DFT results

When a (110)-oriented film of HgCa (t ≈ 10 Å, outermost Hg atoms replaced with Zn) is calculated with DFT (LDA) (remark: doubtful: the run may have ended in a false, metastable or unconverged electronic or spin state), the work function Φ is 3.24 eV. We ran DFT-r2SCAN on a neutral lithium interstitial defect in TiSi3TaC5 (space group P3m1) (40-atom host supercell, chemical potentials taken from the elemental phases) and found that its energy of formation is 0.61 eV. We ran DFT-PBEsol on NiSr4S6 (space group R-3c) and found that its average electron effective mass is 0.61 mₑ. When CuNi4CoMo2 (space group P4/mmm) is calculated with DFT-r2SCAN, the average DOS within approximately ±0.4 eV of the Fermi level is 1.137 states/eV per atom, the spin polarization ratio near the Fermi energy is 42.86 % and the largest local magnetic moment (spin contribution) is 1.233 Bohr magnetons. When Sc2AsTe (space group P63/mmc) is calculated with DFT-r2SCAN, the average DOS within approximately ±0.4 eV of the Fermi level is 0.464 states/eV per atom. We ran DFT-PBEsol on In4RbI5 (space group I4/m) (remark: without LO-TO splitting) and found that its maximum zone-center phonon frequency (no LO-TO splitting) is 112 cm^-1. When SnPbCdZnRb4 (space group Cm) is calculated with vdW-DF3-opt1 (remark: doubtful: the gap is so narrow that the bands may be inverted), the hole effective mass (harmonic mean over directions) is 0.885 mₑ. We ran SevenNet-0 (machine-learned potential) on Ba2CaLa3Ge3Sn3 (space group C2) and found that its S-wave velocity of the polycrystalline material is 1.463 km s⁻¹ and its Debye characteristic temperature from elastic data is 154.4 K. We ran MACE-MPA-0 (machine-learned potential) on GaCoSc2 (space group Fm-3m) (remark: not the ground state) and found that its minimum optical phonon frequency ω_min at the Γ point (imaginary modes negative) is 44.25 cm^-1. We ran DFT-r2SCAN on a neutral Pt vacancy in SrPtAl6 (space group P4/mmm) (32-atom cell, from the pure elements) and found that its energy of formation is 4.42 eV. When NiSrO3 (space group R-3m) is calculated with DFT-r2SCAN, the net spin moment is 0.22 Bohr magnetons per atom. We ran SOGGA on phosphorus substituting for nitrogen (site 2 of 4) in ordered Sc0.625Al0.375N (space group P2/m) (site fraction 1/16) (remark: doubtful: it includes the strain energy of another functional's geometry) and found that its substitution energy E_sub is 4.49 eV. When germanium substituting for copper (site 3 of 3) in η2-CuAl (site fraction 1/15) is calculated with DFT-r2SCAN, the substitution energy E_sub is 2.01 eV. When the (11-20) surface of Hf2NiCu3Al2 (space group P3m1) (6.2 Å film) is calculated with vdW-DF, the computed E_g is 0.00 eV. We ran HISS on a (110) film of MgIr8 (about 12 Å thick ({100} on the underlying cubic axes), with Ru for the outermost Ir) and found that its work function Φ is 4.79 eV. We ran r2SCAN+SOC on a neutral Ti interstitial in RbTi5Se8 (space group C2/m) (28-atom cell) and found that its average DOS within approximately ±0.4 eV of the Fermi level is 0.682 states/eV per atom.